Simulation summary

Co$_{7}$RuTa$_{3}$Ti in R3m, substitutional Pd impurity at the Ru site (PdRu), 1 in 4
functional: r2SCAN meta-GGA
remark: doubtful
substitutional energy: 0.57 eV

Ta3Nb5P8 in Cm, Bi substituting for P (site 4 of 8), 1 in 16
functional: GGA-PBEsol
substitutional energy: 4.08 eV

Ir$_{4}$WTa$_{3}$ in Pmmm, substitutional Pt impurity at the Ir site (PtIr) (next to 4 Ir, 6 Ta and 2 W), 1 in 16
functional: r2SCAN meta-GGA
substitutional energy: -0.16 eV

InSc$_{3}$O in R-3m, substitutional N impurity at the O site (NO), 1 in 7
functional: optPBE-vdW
remark: doubtful: it includes the strain energy of another functional's geometry
substitutional energy: 1.80 eV

ordered AgCl$_{0.5}$Br$_{0.5}$ in I-42d, substitutional I impurity at the Cl site (ICl), 1 in 8
functional: GGA-PBEsol
substitutional energy: 0.12 eV

L12 PtNi3 in Pm-3m, Cu substituting for Ni, 1 in 24
functional: SevenNet-l3i5 (machine-learned potential)
substitutional energy: -0.04 eV

C15 Co$_{2}$Nb, substitutional Bi impurity at the Co site (BiCo), 1 in 16
functional: r2SCAN meta-GGA
substitutional energy: 1.81 eV

RuWHfC in P-6m2, substitutional Mo impurity at the W site (MoW), 1 in 8
functional: r2SCAN meta-GGA
substitutional energy: -0.01 eV

ordered GaSe$_{0.25}$S$_{0.75}$ in P-6m2, substitutional Si impurity at the Ga site (SiGa) (site 3 of 4), 1 in 32
functional: r²SCAN+D3(BJ)
substitutional energy: 1.98 eV

Zn$_{3}$Cu$_{2}$Sc$_{2}$ in C2/m, substitutional Cd impurity at the Zn site (CdZn) (12-fold site), 1 in 12
functional: r²SCAN+rVV10
remark: doubtful: it includes the strain energy of another functional's geometry
substitutional energy: 0.43 eV

Zn$_{3}$MgSi$_{2}$O$_{8}$ in Imm2, substitutional Au impurity at the Mg site (AuMg), 1 in 4
functional: MACE-MPA-0 (machine-learned potential)
substitutional energy: 6.34 eV

Al$_{2}$Ag$_{2}$S$_{3}$Te in C2, substitutional Cl impurity at the S site (ClS) (site 1 of 2), 1 in 12
functional: BLYP
remark: doubtful: it includes the strain energy of another functional's geometry
substitutional energy: 1.36 eV

Ti$_{3}$NSe in Cmcm, substitutional Te impurity at the Se site (TeSe), 1 in 6
functional: DFT-LDA
remark: doubtful: it includes the strain energy of another functional's geometry
substitutional energy: 1.66 eV

Ga$_{5}$In$_{2}$Sb$_{7}$ in P1, substitutional Te impurity at the Sb site (TeSb) (site 5 of 7), 1 in 14
functional: BEEF-vdW
remark: doubtful
substitutional energy: -0.03 eV

Ga$_{5}$IrZr in P4/mmm, substitutional Li impurity at the Ga site (LiGa) (12-fold site), 1 in 20
functional: BEEF-vdW
remark: doubtful
substitutional energy: -0.43 eV

SrMg2In9 in P4/mmm, Li substituting for Mg, 1 in 8
functional: optPBE-vdW
remark: doubtful: it includes the strain energy of another functional's geometry
substitutional energy: -0.43 eV